compound; symmetry; case; method; result
rhombohedral cesium germanium trichloride; R3m, No. 160; -; PBEsol; "elastic constant C33 23.45 GPa; elastic constant C44 14.07 GPa; Poisson's ratio (Hill average) 0.179; longitudinal speed of sound in a polycrystal 2.865 km/s; transverse speed of sound in a polycrystal 1.791 km/s; elastic Debye temperature 191.3 K"
TiCrB; P-62m; -; PET-OMat-S (machine-learned potential); energy of formation -0.4 eV/atom
hexagonal YLuSc2O6; P-6m2, No. 187; in the unit cell of LaYSc2O6; PBE; "mean distance to the nearest neighbour 2.154 Å; mean distance from the Lu site to its 6 nearest neighbours 2.333 Å"
scrutinyite-type tin dioxide; -; uniaxial strain ∥ [100]: -0.75%; r2SCAN; "energy relative to the unstrained cell 0.332 meV/atom; uniaxial stress, positive in tension -1.150 GPa"